[optB88-vdW//rev-vdW-DF2] Mo(N(CH3)2)2 adsorbed on Si-terminated tetragonal MoSi2(112) (remark: the same calculation in rev-vdW-DF2 missed its lab check): formation energy (against Mo(s), CH4(g), NH3(g) and H2(g)) = 1.25 eV
[r2SCAN+rVV10//rev-vdW-DF2] BN(a) → B(a) + N(a) dissociation step on the Al-terminated Al3Ta(110) facet (remark: the same calculation in rev-vdW-DF2 missed its lab check): activation barrier from the adsorbed reactant = 2.10 eV
[transition-state theory with Eckart tunneling on ωB97M-V//ωB97X-D3(BJ)] gas-phase reaction Ru(EtCp)(dmpd) + Si(NH2)4 → Ru(NHSi(NH2)3)(EtCp) + Hdmpd, second reactant: a molecular model of an amino group; surface modeled: silicon nitride; Hdmpd: 2,4-dimethyl-1,3-pentadiene, dmpd: 2,4-dimethylpentadienyl (remark: not checked against measurements): log10 of the rate constant in cm³ molecule⁻¹ s⁻¹ (100 °C, high-pressure limit) = -31.3, log10 of the rate constant in cm³ molecule⁻¹ s⁻¹ (200 °C, high-pressure limit) = -28.0, log10 of the rate constant in cm³ molecule⁻¹ s⁻¹ (300 °C, high-pressure limit) = -25.9, log10 of the rate constant in cm³ molecule⁻¹ s⁻¹ (400 °C, high-pressure limit) = -24.4
[HSE06 on r2SCAN geometries] InGaZnO4 (amorphous, low density, 5.24 g/cm³), O atom (neighbours Ga at 1.81 Å (which has 4 O), Zn at 1.99 Å (3 O), In at 2.11 Å (5 O); 3.18 Å from the defect) at an O vacancy holding one H (charge 0; as H on metal; the missing O was bonded to 1 Ga and 2 Zn; nearest metals Ga at 1.7 Å, Zn at 1.8 Å, Zn at 1.8 Å, In at 3.1 Å and Zn at 3.5 Å) (remark: a learned potential made the glass; it may ionize in a larger cell; this form is never the stable one in HSE06): net s spin on the atom (in its PAW sphere) = 0.007 electrons, net p spin on the atom (in its PAW sphere) = 0.039 electrons
[ωB97M-V//PBE0-D3(BJ)] gas-phase reaction Al(OiPr)3 + NH3 → Al(NH2)(OiPr)2 + iPrOH (remark: not checked against measurements; the saddle lies below the separated products; the reactants first form a complex; the barrier from the reactants' complex may be much higher): activation enthalpy at 298 K (one step, from separated reactants) = -32.9 kJ/mol, Gibbs energy of activation at 298 K and 1 bar (one step, from separated reactants) = 13 kJ/mol, Gibbs energy of activation at 500 K and 1 bar (one step, from separated reactants) = 43 kJ/mol, Gibbs energy of activation at 700 K and 1 bar (one step, from separated reactants) = 73 kJ/mol
[LAK on r2SCAN geometries] amorphous Ga-Zn oxide (Ga:Zn = 2:1), H atom (neighbours Ga at 1.66 Å (which has 3 O), Zn at 1.80 Å (3 O); nearest O at 2.51 and 2.71 Å) at an O vacancy holding one H (charge 0; as H on metal; the missing O was bonded to 2 Ga and 1 Zn; nearest metals Ga at 1.7 Å, Ga at 2.1 Å, Zn at 2.2 Å, Ga at 3.1 Å and Ga at 3.3 Å) (remark: a learned potential made the glass; it may ionize in a larger cell; this form is never the stable one in HSE06): net s spin on the atom (in its PAW sphere) = 0.013 electrons
[HSE06 ΔSCF on r2SCAN+rVV10 geometries] clean Si(100)-p(2×2) surface with asymmetric dimers, C atom (in C6H7; bonded to 3 H and C) of reacted Pt(MeCp)Me3 (split into C8H13Pt (on Si) and CH3 (on Si)), 0.85 nm⁻² coverage (remark: not checked against measurements; other products may be lower): core-level C 1s binding-energy shift (relative to C bonded to 3 H and C in gaseous Pt(MeCp)Me3) = -0.71 eV
[harmonic transition-state theory on optB88-vdW//rev-vdW-DF2] scission of surface-bound Rh(C2H5)(PF3)2 into surface-bound Rh(PF3)2 and C2H5 on Rh(111) (remark: the same calculation in rev-vdW-DF2 missed its lab check on barriers): log10 of the forward rate constant in s⁻¹ (200 °C) = 8.1, log10 of the forward rate constant in s⁻¹ (300 °C) = 8.9, log10 of the forward rate constant in s⁻¹ (400 °C) = 9.5, log10 of the backward rate constant in s⁻¹ (300 °C, per site at unit coverages) = 8.9